First-principles data

PrIr3B2 (praseodymium iridium boride) (P6/mmm, No. 191) | r²SCAN | permittivity at 633 nm (ε1) 5.7 | permittivity at 633 nm (ε2) 27
YCo3Ni2 (P6/mmm) | r²SCAN | permittivity at 633 nm (ε1) -5.9 | permittivity at 633 nm (ε2) 23